DFT results

r2SCAN (Freysoldt) run on fourfold vacancy beside Al in polar HfO2 at Δμ(O) = −2 eV finished: relaxation energy for the first trapped electron = 1.13 eV, optical ionisation energy of the first captured electron = 2.96 eV, defect correlation energy U = 0.278 eV, binding energy = 0.721 eV